At the rev-vdW-DF2 level, SiH3SiHSiH3 adsorbed on Mo/Si-terminated tetragonal MoSi2(110) (remark: an adsorbate has partly split; some starts fell apart, so it may be short-lived) shows a shortest bond from adsorbate Si to surface Mo of 2.55 Å, a shortest bond from adsorbate Si to surface Si of 2.41 Å, a shortest bond from adsorbate H to surface Mo of 1.82 Å, a longest Si-H bond length within the adsorbate of 1.77 Å and a Si-Si bond length within the adsorbate of 2.68 Å.

At the rev-vdW-DF2 level, adsorbed methanol on the bare (111) surface of rhodium (not dissociated, surface concentration 1.01E14 cm-2) shows a shortest bond from adsorbate O to surface Rh of 2.24 Å.